DFT results

Crystal & Symmetry & Case & Method & Result \\
\hline
HfZrN₂ & No. 123 & - & LAK & average volume per atom 12 Å³/atom \\
Rb4HgP2 & R-3m & on the lattice of K4HgP2 & DFT-PBEsol & harmonic average of the effective mass of holes over crystal directions 1.425 m_e \\
CeY & R-3m & - & DFT-PBE & average volume per atom 31 Å³/atom \\
Sn₂S₃Se & No. 156 & - & optB88-vdW & theoretical minimum direct band gap 1.113 eV \\
SrCd₂As₂ & No. 164 & - & WC & theoretical E_gap 0.2 eV \\
HfTiGe2Si2 & F222 & +2.4% biaxial strain in the (001) plane & DFT-PBE & N(E) within ~0.2 eV of E_F 0.362 states/eV per atom; elastic strain energy 12.42 meV/atom; avg. in-plane stress (+ = tension) 5.045 GPa \\
Sr₂NbTiO₆ & No. 123 & (001)-plane biaxial strain: -1% & DFT-PBEsol & theoretical E_gap 0.0 eV \\
CdSnS₂ & No. 160 & uniaxial [1-100] strain of +1.5%, laterally clamped & r2SCAN+rVV10 & electron effective mass m* 0.44 m_e \\